Formula, Symmetry, System, Theory, Remark, Result, lab value
TiBiSc₂O₆, R32, at 2 GPa, r2SCAN, -, net spin moment 0.10 Bohr magnetons per atom, -
SnTe₂O₆, Pa-3, -, PBE, -, me* 0.50 m_e, -
β-Sn₃N₄, -, -, PET-MAD-S 1.6 (machine-learned potential), -, GH 34.20 GPa; Young's modulus (Voigt–Reuss–Hill average) 93.42 GPa; second-order elastic constant C11 150.7 GPa; second-order elastic constant C12 104.6 GPa; second-order elastic constant C13 71.48 GPa; second-order elastic constant C33 257.9 GPa, "Sn3N4 (γ, spinel, Fd-3m): shear modulus = 64 GPa (nanoindentation)"
HfVTi₂O₈, Cmmm, -, PBEsol, -, theoretical density 5.827 g/cm^3; mean nearest-neighbor separation 1.947 Å; a-axis lattice constant 6.555 Å; lattice parameter b 6.577 Å; cell length c 5.991 Å; mean distance between the vanadium site and the 6 closest atoms 1.932 Å, -
TaTiRe2, P2/m, -0.5% biaxial strain in the (001) plane, PBE, -, cell volume per atom 15.7 Å3/atom, -
ordered Mg₀.₂₅Zn₀.₇₅O, Pmm2, -1.5% biaxial strain in the (001) plane, PBE, -, cell volume per atom 12.2 Å3/atom, -
Sr₄In₂PN, Amm2, +1% uniaxial strain along [100], r2SCAN, -, calculated bandgap 0.00 eV, -
PbGe₅, P2₁, -, LDA, -, E_form 0.19 eV per atom, -
Ag2V2O3Se3, R3, at 4 GPa, PBE, -, electronic density of states near the Fermi level (within about 0.2 eV) 0.345 states/eV per atom; degree of spin polarisation around EF 57.55 %, -
CoPtPd2Si4, Pm, -2% uniaxial strain along [010], MACE-MPA-0 (machine-learned potential), -, cell volume per atom 14.1 Å3/atom, -
ordered ZrGe₀.₇₅Sn₀.₂₅, P3m1, -, PBE, doubtful: it includes the strain energy of another functional's geometry, E_form -0.09 eV per atom, -
PbGeSi14, P-42m, +1.6% uniaxial strain along [001], HSE06, -, calculated bandgap 0.55 eV, -
HfVCSi, R3m, -, PBEsol, -, electronic density of states near the Fermi level (within about 0.2 eV) 0.705 states/eV per atom; average band velocity magnitude at EF 2.822 10⁵ m/s; degree of spin polarisation around EF -0.71 %; largest atomic spin magnetic moment 0.259 Bohr magnetons, -
FePtPdNi, Pmmm, -, PBEsol, -, net spin moment 1.15 Bohr magnetons per atom, -
HfVMo₂N₄, Pmm2, on the lattice of HfZrMo2N4, r2SCAN, -, mean nearest-neighbor separation 2.183 Å; mean distance between the vanadium site and the 6 closest atoms 2.168 Å, -
TaNiAl₂, I-4m2, +3% uniaxial strain along [110], rSCAN, -, electronic density of states near the Fermi level (within about 0.2 eV) 0.719 states/eV per atom; average band velocity magnitude at EF 3.258 10⁵ m/s, -